First-principles data

Formula	Theory	Remark	Result
the reaction CH3C(C)CH2* → CH3C(C)CH* + H* on Ru(10-15)	harmonic transition-state theory on RPBE//rev-vdW-DF2	-	log₁₀ of the forward rate constant kf (s⁻¹) at 200 °C 11.2; log₁₀ of the forward rate constant kf (s⁻¹) at 300 °C 11.6; log₁₀ of the forward rate constant kf (s⁻¹) at 400 °C 11.9; log10 kb (s⁻¹ per site, unit coverages) at 300 °C 7.0
reaction MoCp(CO)2(NO)* + H* → Mo(CO)2(NO)* + CpH* on Mo(110)	harmonic transition-state theory on RPBE//rev-vdW-DF2	only an estimate, as no saddle converged	200 °C forward rate constant per site at unit coverages, log10(k/s⁻¹) -29.2; 300 °C forward rate constant per site at unit coverages, log10(k/s⁻¹) -21.6; 400 °C forward rate constant per site at unit coverages, log10(k/s⁻¹) -16.3; log10 kb (s⁻¹ per site, unit coverages) at 300 °C -12.1